{"compound": "MFM capacitor at 0 V (ferroelectric: tetragonal P4mm PbZr0.5Ti0.5O3 (001), both electrodes: Ir (001))", "system": "16 cation planes thick, ending in (Zr,Ti)O2 below and PbO above, ordered alloy, fcc Ir strained to fit the film, abrupt single-domain model", "method": "r²SCAN+rVV10", "remark": "not checked against measurements", "minimum principal strain of the electrode matched to the film (tensile positive) [%]": 3.7, "highest eigenvalue of the in-plane strain tensor of the electrode matched to the film (tension positive) [%]": 3.7}